DFT results

Crystal	Symmetry	Case	Functional	Result	lab value
PdRh7	Fm-3m	substitutional In impurity at the Pd site (In_{Pd}), on 1 of 4 sublattice sites	r2SCAN	lattice constant a 7.660 Å; mean distance from the doped site to its 12 nearest neighbours 2.734 Å; change in volume per atom 0.976 %	-
cubic Laves phase Co2Ti	-	substitutional Ga impurity at the Co site (Ga_{Co}), 6.25% Ga doping	r2SCAN	lattice constant a 6.611 Å; mean distance from the doped site to its 6 nearest neighbours 2.366 Å; change in volume per atom 1.502 %	-
Al7Cu	P4/mmm	substitutional Au impurity at the Cu site (Au_{Cu}), on 1 of 4 sublattice sites	r2SCAN	lattice constant a 3.959 Å; lattice constant c 7.893 Å; mean distance from the doped site to its 12 nearest neighbours 2.811 Å; change in volume per atom 1.177 %	-
Cu2MoNi	P4mm	substitutional Pt impurity at the Ni site (Pt_{Ni}), on 1 of 8 sublattice sites	r2SCAN	lattice constant a 2.606 Å; lattice constant c 7.294 Å; mean distance from the doped site to its 12 nearest neighbours 2.625 Å; change in volume per atom 1.435 %	-
BiGaO3	R-3	substitutional S impurity at the O site (S_{O}), on 1 of 24 sublattice sites	r2SCAN	lattice constant a 5.156 Å; mean distance from the doped site to its 3 nearest neighbours 2.519 Å; change in volume per atom 4.007 %	-
AlGaRu2Ta2	Amm2	-	r2SCAN	lattice constant a 5.361 Å; lattice constant b 4.424 Å; lattice constant c 7.653 Å; density 12.09 g/cm³; mean distance to the nearest neighbour 2.591 Å; mean distance from Ru to its 11 nearest neighbours 2.756 Å	-
RbScCr2O8	C2/m	F substituting for O (site 1 of 3), 1 in 24	r2SCAN	lattice constant a 9.043 Å; lattice constant b 5.616 Å; lattice constant c 8.107 Å; mean distance from the doped site to its nearest neighbour 1.824 Å; change in volume per atom 0.082 %	-
AlAs2In2P	P3m1	substitutional Ge impurity at the As site (Ge_{As}) (site 3 of 4), on 1 of 16 sublattice sites	r2SCAN	lattice constant a 4.157 Å; lattice constant c 20.56 Å; mean distance from the doped site to its 4 nearest neighbours 2.552 Å; change in volume per atom 0.050 %	-
Cu2SiTe4Zn	Fmm2	-	PBEsol	lattice constant a 8.408 Å; lattice constant b 8.415 Å; lattice constant c 11.78 Å; density 5.826 g/cm³; mean distance to the nearest neighbour 2.548 Å; mean distance from Cu to its 4 nearest neighbours 2.529 Å	Cu2SiTe4Zn (tetragonal): density = 5.795 g/cm³ (from X-ray cell)
La5Ge2Te	Fmmm	-	r2SCAN	lattice constant a 11.82 Å; lattice constant b 11.82 Å; lattice constant c 14.06 Å	-
LuMoO4	C2/c	substitutional La impurity at the Lu site (La_{Lu}), on 1 of 4 sublattice sites	r2SCAN	lattice constant a 6.970 Å; lattice constant b 11.02 Å; lattice constant c 5.054 Å; mean distance from the doped site to its 8 nearest neighbours 2.456 Å; change in volume per atom 3.981 %	-
BInP2	R3m	substitutional S impurity at the P site (S_{P}) (next to 3 B), 6.25% S doping	r2SCAN	lattice constant a 3.726 Å; lattice constant c 37.44 Å; change in volume per atom 1.908 %	-
CuGe2InO6	R3	substitutional Sb impurity at the Ge site (Sb_{Ge}) (site 1 of 2), on 1 of 8 sublattice sites	r2SCAN	lattice constant a 5.201 Å; lattice constant c 13.42 Å; change in volume per atom 3.480 %	-
Ba4O12Ru3Ti	R-3m	-	r2SCAN	lattice constant a 5.732 Å; lattice constant c 28.39 Å	-
Cd4Mg4Se5Te3	Pm	-	r2SCAN	lattice constant a 7.603 Å; lattice constant b 4.404 Å; lattice constant c 14.34 Å	-
NaCl-type gallium monotelluride	-	substitutional P impurity at the Te site (P_{Te}), on 1 of 16 sublattice sites	PBEsol	lattice constant a 5.763 Å; mean distance from the doped site to its 6 nearest neighbours 2.618 Å; change in volume per atom -2.222 %	-
EuRu2P2	I4/mmm	Cu substituting for Ru, 1 in 10	PBEsol	lattice constant a 4.008 Å; lattice constant c 9.882 Å; mean distance from the doped site to its 4 nearest neighbours 2.363 Å; change in volume per atom -0.965 %	-
As2Sr4Te	Fd-3m	substitutional Ba impurity at the Sr site (Ba_{Sr}), 12.5% Ba doping	HSE06	lattice constant a 13.34 Å; mean distance from the doped site to its 4 nearest neighbours 3.278 Å; change in volume per atom 1.892 %	-
Pb3SeSnTe3	Pmm2	-	r2SCAN	lattice constant a 4.514 Å; lattice constant b 6.431 Å; lattice constant c 9.211 Å	-
Ba2PbB6O12	R-3	-	HSE06	lattice constant a 7.223 Å; lattice constant c 19.06 Å	-
LiInSe2	I41/amd	-	PBEsol	lattice constant a 5.571 Å; lattice constant c 11.06 Å; density 5.410 g/cm³; mean distance to the nearest neighbour 2.687 Å; mean distance from In to its 6 nearest neighbours 2.743 Å	LiInSe2 (orthorhombic, Pna21): density = 4.47 g/cm³
Mg2PN3	Cmc21	As substituting for P, 25% As	HSE06	lattice constant a 9.764 Å; lattice constant b 5.666 Å; lattice constant c 4.788 Å; mean distance from the doped site to its 4 nearest neighbours 1.776 Å; change in volume per atom 2.704 %	-
TaRh4Al5	P4/mmm	Zn substituting for Al (site 1 of 3), 1 in 20	r2SCAN	lattice constant a 2.956 Å; lattice constant c 15.86 Å; mean distance from the doped site to its 8 nearest neighbours 2.587 Å; change in volume per atom -0.053 %	-
A15 triniobium germanide	-	substitutional Sn impurity at the Ge site (Sn_{Ge}), on 1 of 8 sublattice sites	r2SCAN	lattice constant a 5.167 Å; mean distance from the doped site to its 12 nearest neighbours 2.953 Å; change in volume per atom 1.184 %	-